Calculated properties

| formula | system | theory | remark | IR intensity per cell from the dynamic dipole normal to the surface [km/mol] |
|---|---|---|---|---|
| α-cristobalite SiO2(101) with 4.9 single silanols per nm² | band of the Si-O stretch of O bonded to Mg and Si (one mode per cell) at the reacting site after the step O-SiMe3* + MgCp2 → O-Mg(C5H5)* + Si(C5H5)Me3 (earlier: SiMe3(NMe2) binds at O-H and loses NMe2 as HNMe2), 1.6 nm² cell | rev-vdW-DF2 | not checked against measurements; the product may have lower forms | 150 |
| otherwise H-terminated Si(110) | band of the Si-H stretch of SiH bonded to Ge and two Si (one mode per cell) at the reacting site after the step SiH2Cl2(g) → SiH2Cl* + Cl* (at two bonded surface atoms (bare Si and bare Ge)), 1.3 nm² per periodic cell | PBEsol | not checked against measurements; the product may have lower forms | 3.7 |